Simulation summary

amorphous In-Ga oxide (In:Ga = 1:1), O atom (bonded to 3 Ga; 3.10 Å from the defect) at an O vacancy (charge 0; the missing O was bonded to 3 Ga; nearest metals Ga at 1.5 Å, Ga at 1.6 Å, Ga at 2.4 Å, In at 3.4 Å and Ga at 3.4 Å) by r2SCAN meta-GGA (remark: such values missed their lab check; a learned potential made the glass) → nuclear quadrupole coupling constant C_Q of ¹⁷O 6.08 MHz, asymmetry ηQ of the quadrupole coupling tensor 0.13
adatom-bearing Ni(111), reaction Ni* + 2 HCl(g) + 2 PMe3(g) → NiCl2(PMe3)2(g) + H2(g) at the added Ni atom (originally bonded to 3 Ni), 1.30 nm² supercell by RPBE//r2SCAN+rVV10 (remark: not checked against measurements; another spin state is close in energy) → overall reaction energy, normalized per atom removed -2.49 eV